{"formula": "wurtzite GaN", "sg": "P63mc", "case": "In on Ga's site next to a vacancy of Ga, charge -2, spin 1/2, about Cs symmetry, nucleus: Ga with 4 N at 1.93 to 1.96 Å, 3.02 Å from the atom with the most spin", "xc": "DFT-HSE06", "⁶⁹Ga quadrupole coupling constant [MHz]": -5.05, "nuclear quadrupole coupling asymmetry η": 0.57, "atomic spin population (Voronoi partitioning) [electrons]": -0.002, "net s-electron spin within the atom's projector augmented-wave sphere [electrons]": -0.001, "atomic p spin population ρ_p (PAW sphere) [electrons]": -0.002, "integrated d spin density inside the atomic PAW sphere [electrons]": -0.001}
{"formula": "beta-Ga2O3", "sg": "C2/m", "case": "N on O's site next to interstitial Li, charge +1, spin 1/2, on the O site with 3 Ga at a mean 1.87 Å, about C1 symmetry, nucleus: Ga with 3 O at 1.84 to 1.87 Å and 1 N at 1.89 Å, 1.89 Å from the atom with the most spin", "xc": "PBEsol on HSE06 geometries", "⁶⁹Ga quadrupole coupling constant [MHz]": 15.4, "atomic spin population (Voronoi partitioning) [electrons]": 0.001}